Calculated properties

| crystal | functional | remark | log10 of the forward rate constant in s⁻¹ (200 °C, per site at unit coverages) | log10 of the forward rate constant in s⁻¹ (300 °C, per site at unit coverages) | log10 of the forward rate constant in s⁻¹ (400 °C, per site at unit coverages) | log10 of the backward rate constant in s⁻¹ (300 °C, per site at unit coverages) |
|---|---|---|---|---|---|---|
| the reaction CHCO* + O* → CCO* + OH* on Cu(111) | harmonic transition-state theory on r2SCAN+rVV10//rev-vdW-DF2 | the same calculation in rev-vdW-DF2 missed its lab check on barriers | 8.2 | 9.0 | 9.6 | 3.5 |